Crystal & System & Method & Remark & V/N$_{cation}$ at the transition state [Å^3] & c/a ratio at the transition state & Calculated band-gap energy (at the transition state) [eV] \\
\hline
wurtzite Al0.75Sc0.25N with Gd on 4.17% of the cation sites & stress-free, one quasi-random Al34Sc12Gd2N48 cell, lowest unconstrained path found for polarization reversal in 48 formula units & r2SCAN+rVV10 & 4f levels left out & 23.35 & 1.550 & 3.1 \\